Crystal; Case; Method; Remark; Adsorption energy before reaction (negative if bound) [eV]; Reaction energy (from the separated reactants to the product) [eV]; Reaction energy (from the separated reactants to the product, at the best site found) [eV]
SiO2 (amorphous, F coverage 4.1 nm⁻²); "etch step (*O)2SiF2 + FNO(g) → (*O)SiF3 + *ONO (FNO breaking the Si-O back bond; once the site has reacted with 1 HF), Si center, neighbors before reaction F (1.56 Å), F (1.57 Å), O (1.60 Å) and O (1.60 Å), scission of the 1.60 Å bond, 1.45 nm² cell"; HSE06-D3(BJ)//r2SCAN+rVV10; "not checked against measurements; one patch of a glass that a learned potential made; one site of one small amorphous model; the surface is metastable, as it has a lower form"; -0.25; -0.09; -0.31